r2SCAN meta-GGA predicts that the C-O pair (interstitial C and interstitial O) in Ru in P63/mmc (96-site supercell, 4.14 Å apart, sharing no host neighbours, C beside 6 Ru, O beside 4 Ru) (remark: not checked against measurements; may not be converged with the cell's size) has a binding energy E_b (positive values indicate an attractive interaction) of 0.021 eV.
PBEsol on rescaled r2SCAN geometries predicts that the substitutional Cu-Cl pair (both on Mo sites) in Mo in #229 (supercell of 108 sites, pair distance 2.87 Å, ideal sites 3.15 Å apart, 4 shared host neighbours) (remark: the same calculation in r2SCAN missed its lab check on indium's pairs in Cu and Ag) has a binding energy E_b (positive values indicate an attractive interaction) of 0.394 eV.
r2SCAN meta-GGA gives the substitutional Ni-P pair (both on Cu sites) in Cu in #225 (periodic simulation cell of 108 sites) (remark: this method missed its lab check on indium's pairs in Cu and Ag) a binding energy (most stable structure identified, positive for attraction and negative for repulsion) of 0.152 eV.
RPBE on rescaled r2SCAN geometries predicts that the Cl-O pair (Cl off-centre on a vacant Ir site and O off-centre on a vacant Ir site) in Ir in Fm-3m (108-site supercell, 2.48 Å apart, on lattice sites 2.72 Å apart, sharing no host neighbours, Cl beside 3 Ir, O beside 3 Ir) (remark: the same calculation in r2SCAN missed its lab check on indium's pairs in Cu and Ag; may include binding to the vacancies beside the guests; the interaction reaches far, so further shells and periodic images may matter) has a binding energy E_b (positive values indicate an attractive interaction) of 1.356 eV.
PBEsol on rescaled r2SCAN geometries predicts that the Pt_Ni-H_i pair in NiSi in #62 (MnP structure type, 96-site supercell model, r = 2.16 Å, zero common host neighbors, H next to 2 Ni) (remark: not checked against measurements) has a binding energy E_b (positive values indicate an attractive interaction) of -0.168 eV.
RPBE on rescaled r2SCAN geometries gives the Ru_Al-H_i pair in Al in #225 (supercell of 108 sites, pair distance 3.33 Å, 2 shared host neighbours, H with 4 neighbouring Al) (remark: not checked against measurements) a binding energy E_b (positive values indicate an attractive interaction) of 0.067 eV.